Computed values

Compound & Space group & Method & Result \\
\hline
Ru$_{2}$BaO$_{8}$ & P$\bar{1}$, triclinic & GAM & mean density of states in a window of roughly ±0.4 eV centred on E$_{F}$ 0.543 states/eV per atom; spin polarisation in the vicinity of the Fermi level 61.85 %; maximum atom-resolved spin moment 0.538 Bohr magnetons \\
NiIrCr & P2$_{1}$/m, monoclinic & PBEsol & mean density of states in a window of roughly ±0.2 eV centred on E$_{F}$ 0.802 states/eV per atom; Hill-averaged shear modulus G$_{H}$ 136.9 GPa; aggregate Young's modulus Y (VRH) 357.1 GPa; VRH Poisson's ratio 0.304; isotropic aggregate V$_{P}$ 5.869 km/s; transverse sound velocity v$_{t}$ of the polycrystalline aggregate 3.113 km/s \\